{"compound": "cubic Y2Tc2O7", "space_group": "Fd-3m, No. 227", "method": "r2SCAN", "nearest-neighbour Tc–O distance [angstrom]": 2.01, "nearest-neighbour Y–O distance [angstrom]": 2.21}